We ran RPBE on r2SCAN geometries on an extra Ru atom in amorphous Ni50Ta50 (relaxed from the largest voids, mean over sites) (remark: the same calculation in r2SCAN missed its lab check; a learned potential made the glass; single hops understate the barrier to diffusion) and found that its minimum migration energy for one hop is 1.20 eV.
We ran r2SCAN+rVV10 on the etch step (*O)3Si(OCH3) + HF(g) → (*O)2SiF(OCH3) + *OH (HF breaking the Si-O back bond) on α-cristobalite SiO2(101) surface with 4.9 single silanols/nm² (in-plane cell area of 1.63 nm²) and found that its new Si-F bond length in the product is 1.59 angstrom and its new O-H bond length in the product is 0.96 angstrom.